Calculations on a (1 1 1) slab of pyrochlore Mn2Tl2O7 with RPBE yield an adsorption energy of H2O by RPBE of -0.24 eV. With RPBE, we obtain for a (1 1 0) slab of TiCr7O12 (No. 1) an adsorption energy of H2O by RPBE of -0.75 eV. With RPBE, we obtain for a (1 1 5) slab of AlZn4Ni15 (No. 123) (slab: large) an adsorption energy of H2O by RPBE of -0.06 eV, an adsorption energy of NH3 by RPBE of -0.35 eV and an adsorption energy of H2O less that of NH3 by RPBE of 0.289 eV. With RPBE, we obtain for a (0 0 1) slab of InRu5Hf4 (No. 123) (slab: large) an adsorption energy of H2O by RPBE of -0.08 eV, an adsorption energy of NH3 by RPBE of -0.08 eV and an adsorption energy of H2O less that of NH3 by RPBE of 0.005 eV.